First-principles data

Hf2Zr3Rh3(100) in Immm, 8.5-Å-thick slab by HSE06 hybrid DFT → density of states within about 0.2 eV of the Fermi level 0.480 states/eV per atom
AsNO in Cc by DFT (PBEsol) → mean electron mass 0.52 electron masses
Cs2AuCdO in P-1 by HSEsol → density of states within about 0.4 eV of the Fermi level 0.150 states/eV per atom
dirubidium chromium tetrachloride (Rb2CrCl4) in I4/mmm, (100) facet, 7.4-Å-thick slab by HSE06 hybrid DFT → calculated band gap 2.21 eV
PdAuAgIn in I-4m2 by HSE06 hybrid DFT → density of states within about 0.4 eV of the Fermi level 0.298 states/eV per atom, shear modulus (Hill average) 25.00 GPa, Young's modulus (Hill average) 70.18 GPa, elastic constant C11 142.5 GPa, elastic constant C12 99.99 GPa, elastic constant C13 118.9 GPa
Zr4NbC4 in I4/m, (001) surface, 7.0 Å film by HSE12s → density of states within about 0.2 eV of the Fermi level 0.344 states/eV per atom
HfAu in Pmma by MACE-MPA-0 (machine-learned potential) → volume 19.5 Å³ per atom
Zr4SnSe10 in C2/m by HSE06+D3 → calculated band gap 0.91 eV
InSb2Se3 in P-3m1, neutral V_Sb center (3-fold site), supercell of 48 atoms by MS1 → largest spin moment on one atom 0.080 μB
FeAuSb4 in P2_1/c, Pd_Au center, site fraction 1/4 by PET-OMat-S (machine-learned potential) → substitution energy -0.49 eV
CaMg2CdSe4 in I4/mmm by rMS-RPBEl → calculated band gap 1.40 eV
LuFeNO in P4/mmm by DFT (PBEsol) → net moment 0.94 μB per atom
Sr2Cu3Ga4Ge in P-4m2, Al_Ge center, site fraction 1/4 by DFT (PBEsol) → density of states within about 0.4 eV of the Fermi level 0.398 states/eV per atom
Ag5Al in P4/mmm, neutral V_Al center, supercell of 24 atoms by SG4 (remark: doubtful) → density of states within about 0.4 eV of the Fermi level 0.310 states/eV per atom
MgHf2Zr in P4mm by PET-OMAD-S (machine-learned potential) → lowest optical phonon at the zone centre (negative if imaginary) 89.50 cm⁻¹
Ba2IrO4 in I4/mmm by SevenNet-l3i5 (machine-learned potential) → volume 16.0 Å³ per atom
NbGaF6 in R-3, Zr_Nb center, site fraction 1/4 by mBEEF → calculated gap between filled and empty levels 0.000 eV
Ti3W2Zn, (110)-cut slab, with a thickness of about 9 Å by DFT (PBEsol) → work function 4.73 eV
Al6C3N2 in R-3m, Si_Al center (next to 1 C and 3 N), site fraction 1/24 by HSE06 hybrid DFT → calculated widest gap near the Fermi level 0.522 eV, calculated gap between filled and empty levels 0.000 eV
V6WGe in Pm-3, neutral v_Ge center, supercell of 32 atoms by HSE06 hybrid DFT → density of states within about 0.4 eV of the Fermi level 0.711 states/eV per atom
Y3As2Bi(10-10) in P-3m1, 14.3-Å-thick slab by r²SCAN+SOC → work function 3.91 eV
TaWV2C4 in P2/m, Cr_W center, site fraction 1/4 by DFT (PBEsol) → substitution energy 0.08 eV
InGa2Al3P6 in C2 by DFT (PBEsol) → hole mass (harmonic mean over directions) 0.273 m_e, shear modulus (Hill average) 44.97 GPa, Young's modulus (Hill average) 114.2 GPa, Poisson's ratio (Hill average) 0.270, Vickers hardness (empirical estimate) 6.791 GPa
cinnabar (mercury(II) sulfide) in P3_221, W_Hg center, site fraction 1/12 by DFT (PBEsol) → net spin moment of the cell 2.032 μB, largest spin moment on one atom 1.680 μB